Computed values

Compound; Space group; Case; Functional; Result; observed
Nb3Hf2CN4; Immm; -; DFT (PBEsol); "density 10.62 g cm⁻³; nearest-neighbor distance averaged over all atoms 2.202 Å; a-axis lattice constant 3.143 Å; unit-cell edge length b 4.419 Å; c-axis lattice parameter 15.84 Å; ⟨dNN⟩ (Hf site, 6-fold coordination) 2.221 Å"; -
Ge5C3; P3m1; at 12 GPa; DFT (r2SCAN); "density 6.579 g cm⁻³; nearest-neighbor distance averaged over all atoms 2.032 Å; minimum distance from Ge to its nearest neighbors 1.872 Å; longest Ge–X distance (X = first-shell neighbor) 2.773 Å; ΔV/V -19.38 %"; -
cadmium oxide; P4/nmm; -; PBE+D3(BJ); "density 7.700 g cm⁻³; a-axis lattice constant 4.186 Å; c-axis lattice parameter 3.160 Å"; CdO (Fm-3m): density = 8.15 g/cm³ (293 K, crystalline)
lanthanum niobate; P-4m2; -; DFT (PBEsol); "density 6.624 g cm⁻³; nearest-neighbor distance averaged over all atoms 2.152 Å; a-axis lattice constant 3.607 Å; c-axis lattice parameter 5.698 Å; ⟨dNN⟩ (La site, 4-fold coordination) 2.280 Å"; LaNbO4 (monoclinic, C2/c): density = 5.906 g/cm³ (powder, X-ray density, XRD unit cell)
Ga2In2As3P; P3m1; -; DFT (PBEsol); "density 5.245 g cm⁻³; nearest-neighbor distance averaged over all atoms 2.480 Å; a-axis lattice constant 4.104 Å; c-axis lattice parameter 13.56 Å; ⟨dNN⟩ (P site, 4-fold coordination) 2.488 Å"; -
GeHf3C3Sn; P3m1; under an applied pressure of 6 GPa; DFT (PBEsol); "density 9.435 g cm⁻³; nearest-neighbor distance averaged over all atoms 2.225 Å; mean radius of the first coordination shell around the hafnium site 2.195 Å"; -
ReWS3Se; P3m1; -; PBE+D3(BJ); "density 8.566 g cm⁻³; nearest-neighbor distance averaged over all atoms 2.421 Å; a-axis lattice constant 3.135 Å; c-axis lattice parameter 12.42 Å; ⟨dNN⟩ (Re site, 6-fold coordination) 2.474 Å"; -
Zn2ScAl3O8; Cm; -; DFT (PBE); "density 4.315 g cm⁻³; nearest-neighbor distance averaged over all atoms 1.916 Å; a-axis lattice constant 17.09 Å; unit-cell edge length b 3.168 Å; c-axis lattice parameter 5.501 Å; ∠(a, c) of the conventional cell 96.37 degrees"; -
Cs2TlBiBr6; Fm-3m; -2.25% biaxial strain in the (001) plane; DFT (PBE); "density 4.521 g cm⁻³; nearest-neighbor distance averaged over all atoms 3.143 Å; minimum distance from Bi to its nearest neighbors 2.844 Å; longest Bi–X distance (X = first-shell neighbor) 2.887 Å; out-of-plane strain ε⊥ for the (001) orientation 0.669 %"; -
fluorite-type tin dioxide; -; -; DFT (PBEsol); "density 7.616 g cm⁻³; nearest-neighbor distance averaged over all atoms 2.202 Å; a-axis lattice constant 5.084 Å; minimum Sn–neighbor distance d_min 2.202 Å"; SnO2 (cassiterite, P42/mnm): density = 6.99 g/cm³ (pure material)
Ta2SrBaO6; Fm-3m; -; DFT (PBEsol); "density 8.544 g cm⁻³; nearest-neighbor distance averaged over all atoms 2.192 Å; a-axis lattice constant 8.097 Å; ⟨dNN⟩ (Ta site, 6-fold coordination) 2.024 Å"; -
Ga3PAs2; I-4m2; -; DFT (PBE); "density 4.748 g cm⁻³; nearest-neighbor distance averaged over all atoms 2.443 Å; a-axis lattice constant 4.009 Å; c-axis lattice parameter 16.97 Å; ⟨dNN⟩ (Ga site, 4-fold coordination) 2.454 Å"; -
TiMoN2; P4/mmm; -; DFT (PBEsol); "density 7.434 g cm⁻³; nearest-neighbor distance averaged over all atoms 2.122 Å; a-axis lattice constant 3.001 Å; c-axis lattice parameter 4.261 Å; ⟨dNN⟩ (Mo site, 6-fold coordination) 2.125 Å"; -
AlB3As2P2; Pmm2; -; PBE+D3(BJ); "density 3.144 g cm⁻³; nearest-neighbor distance averaged over all atoms 1.956 Å; a-axis lattice constant 3.404 Å; unit-cell edge length b 6.865 Å; c-axis lattice parameter 6.130 Å; mean radius of the first coordination shell around the arsenic site 2.001 Å"; -
PbSi5C6; P31m; -; DFT (PBE); "density 5.016 g cm⁻³; nearest-neighbor distance averaged over all atoms 1.922 Å; a-axis lattice constant 5.530 Å; c-axis lattice parameter 5.245 Å; ⟨dNN⟩ (Pb site, 4-fold coordination) 2.244 Å"; -
SnSi2; Fm-3m; -; DFT (PBE); "density 4.121 g cm⁻³; nearest-neighbor distance averaged over all atoms 2.839 Å; a-axis lattice constant 6.556 Å; minimum Sn–neighbor distance d_min 2.839 Å"; -
nichromite (nickel chromite); -; -1.5% uniaxial strain parallel to [001]; DFT (PBEsol); "density 5.439 g cm⁻³; nearest-neighbor distance averaged over all atoms 1.948 Å; minimum distance from Cr to its nearest neighbors 1.958 Å; longest Cr–X distance (X = first-shell neighbor) 1.964 Å; average transverse strain 0.644 %"; unstrained NiCr2O4 (spinel, Fd-3m): density = 5.27 g/cm³
SiGa; Fm-3m; -; DFT (r2SCAN); "density 4.636 g cm⁻³; nearest-neighbor distance averaged over all atoms 2.597 Å; a-axis lattice constant 5.194 Å; minimum Ga–neighbor distance d_min 2.597 Å"; -
tetragonal perovskite strontium stannate; -; -; DFT (PBE); "density 6.183 g cm⁻³; nearest-neighbor distance averaged over all atoms 2.183 Å; a-axis lattice constant 5.730 Å; c-axis lattice parameter 8.321 Å; minimum Sn–neighbor distance d_min 2.075 Å"; SrSnO3 (perovskite, Pnma): density = 6.434 g/cm³ (from unit-cell volume)
sodium cuprate(III); P4/mmm; -; DFT (r2SCAN); "density 4.437 g cm⁻³; nearest-neighbor distance averaged over all atoms 1.997 Å; a-axis lattice constant 3.684 Å; c-axis lattice parameter 3.269 Å; minimum Cu–neighbor distance d_min 1.842 Å"; -
SrBaF4; P4/mmm; -; DFT (PBE); "density 4.473 g cm⁻³; nearest-neighbor distance averaged over all atoms 2.594 Å"; -
NbBiLi2O6; R-3; -; DFT (PBEsol); "density 6.095 g cm⁻³; nearest-neighbor distance averaged over all atoms 1.972 Å; a-axis lattice constant 5.211 Å; c-axis lattice parameter 14.31 Å; ⟨dNN⟩ (Bi site, 6-fold coordination) 2.109 Å"; -
full-Heusler NbFe2Al; Fm-3m; +1.5% biaxial strain in the (001) plane; DFT (PBE); "density 7.310 g cm⁻³; nearest-neighbor distance averaged over all atoms 2.576 Å; minimum distance from Al to its nearest neighbors 2.576 Å; longest Al–X distance (X = first-shell neighbor) 2.576 Å; out-of-plane strain ε⊥ for the (001) orientation -0.915 %"; -
SnPbS2; P2_1/m; -; rev-vdW-DF2; density 6.318 g cm⁻³; SnPbS2 (teallite, Pnma): density = 6.36 g/cm³